Simulation summary

At the r2SCAN meta-GGA level, hexagonal SnCu₃ in P6₃/mmc, no. 194 (using the Ni₃Sn cell parameters) shows a density of states within about 0.2 eV of the Fermi level of 0.230 states/eV per atom. At the DFT (PBE) level, trigonal MoHfN in P3m1, no. 156 shows a density of states within about 0.2 eV of the Fermi level of 0.306 states/eV per atom and a mean Fermi velocity of 5.783 10⁵ m/s.